Computed values

DFT-PBE gives Ga$_3$NPAs [#156] (in the Al$_3$NPAs lattice) a mean distance to the nearest neighbour of 2.175 Å and a mean distance from the Ga site to its first shell of neighbours of 2.245 Å.
DFT (r2SCAN) gives Au$_2$Pb [#227] (ε$_{biax}$ = -1.6% in the (001) plane) a mean distance to the nearest neighbour of 2.964 Å, a shortest distance from Pb to its first shell of neighbours of 3.294 Å and a longest distance from Pb to its first shell of neighbours of 3.471 Å.
DFT-PBE predicts that Gd$_2$O$_2$Se [#164] (uniaxial ε_[0001] = -3.6%, ε$_⊥$ = 0) has a mean distance to the nearest neighbour of 2.410 Å, a shortest distance from O to its first shell of neighbours of 2.272 Å and a longest distance from O to its first shell of neighbours of 2.324 Å.
DFT-PBEsol gives Cd$_2$SSe [#6] (uniaxial ε_[100] = -1.5%, ε$_⊥$ = 0) a mean distance to the nearest neighbour of 2.541 Å, a shortest distance from Cd to its first shell of neighbours of 2.509 Å and a longest distance from Cd to its first shell of neighbours of 2.628 Å.
DFT-PBE predicts that AuHgPb8 [C222] (on the lattice of AuHgSn8) has a mean distance to the nearest neighbour of 2.926 Å and a mean distance from the Pb site to its 4 nearest neighbours of 3.047 Å.
DFT-PBEsol gives AuAgCd$_2$ [#225] (in the AuAgZn$_2$ lattice) a mean distance to the nearest neighbour of 2.703 Å and a mean distance from the Cd site to its 8 nearest neighbours of 2.703 Å.
DFT (r2SCAN) predicts that Mo$_3$Al$_5$ [#123] (shear strain of +4.5% between the [110] and [001] directions) has a mean distance to the nearest neighbour of 2.686 Å, a shortest distance from Al to its first shell of neighbours of 2.682 Å and a longest distance from Al to its first shell of neighbours of 2.875 Å.
DFT (r2SCAN) predicts that Sr2BiTaO6 [P21/c] (on the lattice of Ca2BiTaO6) has a mean distance to the nearest neighbour of 2.101 Å and a mean distance from the Sr site to its 6 nearest neighbours of 2.525 Å.